DFT results

* monoclinic K₂TaNbO₆ in No. 6: HSE06@PBE computed band gap 3.82 eV [measured: KTa0.5Nb0.5O3 (alloy): band gap 3.6 eV]